Within PBE, MgCuSn(1 1 0) (F4̄3m) (8.8-Å-thick slab) (remark: doubtful) is found to have a density of states within about 0.2 eV of the Fermi level of 0.575 states/eV per atom. WP(112̄0) (P6̄m2) (8.0-Å-thick slab) was studied in PW91, where its density of states within about 0.2 eV of the Fermi level equals 0.714 states/eV per atom. An atomically thin sheet of CuBr₂ (C2/m) (2-layer slab) was studied in PBEsol+D3(BJ), where its density of states within about 0.2 eV of the Fermi level equals 0.675 states/eV per atom. Within PBEsol, the (101) surface of BaMn2P2 (I4/mmm) (7.2 Å film) is found to have a density of states within about 0.2 eV of the Fermi level of 0.793 states/eV per atom, a spin polarisation near the Fermi level of -53.22 % and a largest spin moment on one atom of 2.765 μB. Within PBE, the (100) surface of Cu3Sn (Pmmn) (6.5 Å film) is found to have a density of states within about 0.2 eV of the Fermi level of 0.448 states/eV per atom. CoNiGe₂(0 1 0) (Pmn2₁) (5.3-Å-thick slab) was studied in r2SCAN, where its density of states within about 0.2 eV of the Fermi level equals 0.908 states/eV per atom. The (001) surface of PtGa (P213) (7.5 Å film) was studied in PBE, where its density of states within about 0.2 eV of the Fermi level equals 0.322 states/eV per atom. Within PBE, a (100) film of NiGe (about 8 Å thick, with Si for the outermost Ge) (remark: doubtful) is found to have a density of states within about 0.2 eV of the Fermi level of 0.583 states/eV per atom. A sheet of NbSnS4 (P2/m) (2 layers) was studied in PBE+D3(BJ), where its density of states within about 0.2 eV of the Fermi level equals 0.427 states/eV per atom. hexagonal close-packed Ir(101̄0) (7.1-Å-thick slab) was studied in WC, where its density of states within about 0.2 eV of the Fermi level equals 1.424 states/eV per atom. Within PBE+D3(BJ), Au₃Mg₂(0001) (P3̄m1) (5.6-Å-thick slab) (remark: doubtful) is found to have a density of states within about 0.2 eV of the Fermi level of 0.353 states/eV per atom. Within r2SCAN, Ru₃Ga₄(0 0 1) (C2/m) (4.8-Å-thick slab) is found to have a density of states within about 0.2 eV of the Fermi level of 1.108 states/eV per atom. ZrRuNiSi₂(1 0 0) (I4̄m2) (5.8-Å-thick slab) was studied in PBE, where its density of states within about 0.2 eV of the Fermi level equals 0.788 states/eV per atom. The (001) surface of Mg2LaNi (Cmcm) (8.2 Å film) was studied in LDA, where its density of states within about 0.2 eV of the Fermi level equals 0.725 states/eV per atom. Within PW91, the (101) surface of MnSi2 (I4/mcm) (9.0 Å film) (remark: doubtful) is found to have a density of states within about 0.2 eV of the Fermi level of 0.796 states/eV per atom. Within r2SCAN, IrPtSi₂(0 1 0) (P2₁/m) (3.6-Å-thick slab) is found to have a density of states within about 0.2 eV of the Fermi level of 0.471 states/eV per atom. Within LDA, a sheet of TaWMoS6 (Cm) (1 layer) is found to have a density of states within about 0.2 eV of the Fermi level of 0.351 states/eV per atom. Within optB88-vdW, an atomically thin sheet of FeTaSe₄ (Cm) (1 layer thick) is found to have a density of states within about 0.2 eV of the Fermi level of 0.277 states/eV per atom. Within PBE, MoGeSi(1 1 0) (I4mm) (4.6-Å-thick slab) is found to have a density of states within about 0.2 eV of the Fermi level of 0.742 states/eV per atom. B33 ZrNi(0 0 1) (Cmcm) (8.1-Å-thick slab) was studied in r2SCAN, where its density of states within about 0.2 eV of the Fermi level equals 0.876 states/eV per atom. Within LDA, Ag₂CuAl₂(0 1 0) (Immm) (5.9-Å-thick slab) is found to have a density of states within about 0.2 eV of the Fermi level of 0.455 states/eV per atom. ordered W₀.₅Mo₀.₅B₂ (R3m) was studied in PBEsol, where its density of states within about 0.2 eV of the Fermi level equals 0.304 states/eV per atom. PtZnGa₂Al₂(0 1 0) (R3m) (6.3-Å-thick slab) was studied in PBEsol, where its density of states within about 0.2 eV of the Fermi level equals 0.467 states/eV per atom. Within PBE, HfZrCN (R3m) is found to have a density of states within about 0.2 eV of the Fermi level of 0.248 states/eV per atom and a mean Fermi velocity of 8.360 10⁵ m/s. The (001) surface of rock-salt ZrC (Fm-3m) (4.7 Å film) was studied in PBEsol (remark: doubtful), where its density of states within about 0.2 eV of the Fermi level equals 0.109 states/eV per atom. Within r2SCAN, PdAuSn₈(0 1 0) (C222) (5.9-Å-thick slab) (remark: doubtful) is found to have a density of states within about 0.2 eV of the Fermi level of 0.170 states/eV per atom. TaW(0 1 0) (Cmmm) (9.2-Å-thick slab) was studied in LDA, where its density of states within about 0.2 eV of the Fermi level equals 0.813 states/eV per atom. fluorite-type CoSi₂(1 1 1) (9.2-Å-thick slab) was studied in r2SCAN, where its density of states within about 0.2 eV of the Fermi level equals 0.637 states/eV per atom. TiVWN₃ (Amm2) was studied in PBE, where its density of states within about 0.2 eV of the Fermi level equals 0.160 states/eV per atom. Within PBEsol, IrCoGeSi(0 0 1) (P2₁) (14.1-Å-thick slab) is found to have a density of states within about 0.2 eV of the Fermi level of 0.608 states/eV per atom. Within LDA (VWN), hcp Fe is found to have a density of states within about 0.2 eV of the Fermi level of 1.185 states/eV per atom and a mean Fermi velocity of 3.816 10⁵ m/s. rock-salt NbC(0 0 1) (8.9-Å-thick slab) was studied in LDA, where its density of states within about 0.2 eV of the Fermi level equals 0.403 states/eV per atom.